Computed values

Mn2MoSe4 (#1) by DFT (r2SCAN) => largest magnetic moment from the spin density integrated over an atomic sphere 3.48 μ_B
ScNi2In (Fm-3m) by DFT (r2SCAN) => unscreened free-carrier plasma energy ħω_p 5.35 eV, lowest plasmon frequency 13.50 eV, localised surface plasmon Q factor (−ε1/ε2) for 633 nm light 0.22, solar absorptance of an opaque sample 42 %, visible transmittance T_vis at a film thickness of 10 nm 35 %, average interband contribution to Im(ε) in the 800–2500 nm range 24
Sc3Zn2Al2 (#12) by DFT (r2SCAN) => Sc 3d contribution to N(EF) in states per eV per Sc atom 0.69, Zn 3d contribution to N(EF) in states per eV per Zn atom 0.010, Al 3p contribution to N(EF) in states per eV per Al atom 0.11
Sr3Ga2SnSi (#44) by DFT (r2SCAN) => density of states at the Fermi level with spin-orbit coupling 0.28 per eV per atom
Cs4Tc6S13 (C2/c) by r2SCAN+rVV10 => me* (DOS) 21 mₑ, NC (300 K) 2.4e+21 cm⁻³, energy distance from the lowest conduction band to the next 0.00 eV, hole effective mass mh* 2.4 mₑ, mdh* 2.8 mₑ, effective density of states in the valence band at 300 K 1.2e+20 cm⁻³
AuGeTe2 (#25) by r2SCAN+rVV10 => volume per atom 24 Å³/atom
cubic BaBiO3 (Fm-3m) by hybrid DFT (HSE06) => calculated minimum direct band gap 1.69 eV, calculated Eg^SOC 0.26 eV, calculated smallest direct gap including spin–orbit coupling (SOC) 1.63 eV
La3Rh4Al2 (#12) by DFT (r2SCAN) => elastic constant C44 9.6 GPa, elastic constant C55 28.7 GPa, elastic constant C66 14.3 GPa, elastic constant C15 -2.7 GPa, elastic constant C25 -5.3 GPa, elastic constant C35 15.1 GPa
K2Pu3O8(TeO3)2 (#2) by DFT (r2SCAN) => average electron effective mass 22.00 mₑ
Pd2SnSb (#187) by DFT (r2SCAN) => Vzz at the Pd nucleus -6.57 ×10²¹ V/m², (Vxx − Vyy)/Vzz at the Pd site 0.00, magnitude of the Pd quadrupole coupling constant 105 MHz, highest zero-field quadrupole resonance frequency of the Pd nuclei 31.5 MHz, Vzz at the Sn nucleus 6.99 ×10²¹ V/m², (Vxx − Vyy)/Vzz at the Sn site 0.00
BaYPd2Ga2 (#164) by DFT (r2SCAN) => Vzz at the Ba nucleus -12.5 ×10²¹ V/m², (Vxx − Vyy)/Vzz at the Ba site 0.00, magnitude of the Ba quadrupole coupling constant 71.1 MHz, highest zero-field quadrupole resonance frequency of the Ba nuclei 35.5 MHz, Vzz at the Pd nucleus 9.17 ×10²¹ V/m², (Vxx − Vyy)/Vzz at the Pd site 0.00
xanthiosite (Ni3(AsO4)2) by r2SCAN+U => elastic constant C11 223 GPa, elastic constant C12 87.7 GPa, elastic constant C13 88.2 GPa, elastic constant C22 245 GPa, elastic constant C23 90.8 GPa, elastic constant C33 216 GPa
LaCeO2Te (#107) by DFT (r2SCAN) => per-atom electron population of the occupied Te(5p) states 4.7, mean energy of the filled tellurium 5p states measured from the valence band edge -2.73 eV
MnVO4·H2O (#15) by r2SCAN+U => first-neighbor distance r(O–H) 0.98 Å, first-neighbor distance r(V–O) 1.70 Å, first-neighbor distance r(Mn–O) 1.89 Å
C6H2Cl3I (P21/c) by r2SCAN+rVV10 => hull distance 237 meV atom⁻¹, cohesive energy 4.71 eV per atom, density 2.53 g cm⁻³, formation energy per atom including spin-orbit coupling -0.014 eV per atom
LiSr2YTe4 (#10) by r2SCAN+rVV10 => E_f -1.7 eV per atom